Calculations on PtNi₃Hf₄ (Pmm2, no. 25) with DFT-r2SCAN yield an unscreened intraband plasma energy of 3.62 eV, a smallest principal Drude plasma energy ħω_p of 3.18 eV, a ħω of the lowest plasmon of 15.05 eV, a quasi-static Q_LSPR (−ε_1/ε_2) at 633 nm of 0.08, a percentage of solar radiation absorbed by an opaque slab of 41 % and a luminous transmittance of a 10 nm thick film of 25 %.

Calculations on TaNbAuZn (Cmm2) with DFT-r2SCAN yield an unscreened intraband plasma energy of 5.15 eV, a smallest principal Drude plasma energy ħω_p of 4.33 eV, a ħω of the lowest plasmon of 16.81 eV, a quasi-static Q_LSPR (−ε_1/ε_2) at 633 nm of 0.25, a percentage of solar radiation absorbed by an opaque slab of 36 % and a luminous transmittance of a 10 nm thick film of 22 %.

Calculations on Cu₂MgSc₃ (P4/mmm, no. 123) with DFT-r2SCAN yield an unscreened intraband plasma energy of 4.17 eV, a smallest principal Drude plasma energy ħω_p of 3.68 eV, a ħω of the lowest plasmon of 12.69 eV, a quasi-static Q_LSPR (−ε_1/ε_2) at 633 nm of 0.47, a percentage of solar radiation absorbed by an opaque slab of 40 % and a luminous transmittance of a 10 nm thick film of 40 %.

With DFT-r2SCAN, we obtain for SnMg₂₃Ce₆ (Fm-3m, no. 225) an unscreened intraband plasma energy of 1.85 eV, a ħω of the lowest plasmon of 11.12 eV, a quasi-static Q_LSPR (−ε_1/ε_2) at 633 nm of 0.33, a percentage of solar radiation absorbed by an opaque slab of 35 %, a luminous transmittance of a 10 nm thick film of 24 % and an average interband ε₂ between 800 and 2500 nm of 51.